Calculated properties

linear response in PBEsol run on SrAlSi [P-6m2] finished: electron-phonon interaction constant λ = 0.75
linear response in PBEsol run on Ca₂Rh₃As [R3̄m, No. 166] finished: electron-phonon interaction constant λ = 0.41